DFT results

- CuHgSTe in P-4m2: HSE theoretical band-gap energy 0.0 eV